Calculated properties

At the HISS level, gallium oxide(100) (Pbcn) (film thickness 3.7 Å) (remark: doubtful: it includes the strain energy of another functional's geometry) shows a surface energy of 1.4 J/m².
At the DFT-r2SCAN level, WCoPt2(100) (I4/mmm) (film thickness 7.5 Å) shows a work function of 5.1 eV.
At the DFT-r2SCAN level, a neutral vanadium vacancy defect in MgIn2VO6 (R3) (relative to the pure elements, supercell of 40 atoms) (remark: doubtful: the reference from which the result counts may be unsound) shows a formation energy of 8.4 eV.
According to DFT-r2SCAN, La3CrAl3Ge2(10-10) (P-62m) (film thickness 12.4 Å) has a surface energy of 1.1 J/m².
At the DFT-PBEsol level, Cd4HgS2Se3(11-20) (R3m) (film thickness 8.5 Å) shows a calculated smallest direct gap of 1.233 eV.
According to DFT-r2SCAN, scandium(III) selenide (Pnma) has a formation energy of -1.8 eV per atom.
At the MS1 level, a neutral Se vacancy defect in Ge4SSeTe2 (R3m) (relative to the pure elements, supercell of 32 atoms) (remark: doubtful: it includes the strain energy of another functional's geometry) shows a formation energy of 1.5 eV.
At the DFT-PBEsol level, a B substitutional on C (site 1 of 4) in SnSi5C4Ge2 (Pmm2) (1 out of 16) shows a density of states within about 0.4 eV of the Fermi level of 0.142 states/eV per atom.
At the BEEF-vdW level, Sr2Zn6Ga3 (P-62m) shows a density of states within about 0.4 eV of the Fermi level of 0.417 states/eV per atom.
At the PBEsol+DMFT level, WMn2Si(110) (Fm-3m) (film thickness 8.1 Å) shows a largest lasting moment of a d shell in the paramagnet of 0.902 μB, a largest instantaneous moment of a d shell of 2.144 μB and a mass enhancement of the quasiparticles of 1.698.
At the PET-OMAD-S (machine-learned potential) level, a neutral S interstitial in ZrSnS2Se2 (Cm) (24-atom cell, from the pure elements) shows a formation energy of 0.2 eV.
According to DFT-r2SCAN, an Au substitutional on Ga in NaCl-type gallium telluride (1 out of 16) has a density of states within about 0.4 eV of the Fermi level of 0.356 states/eV per atom.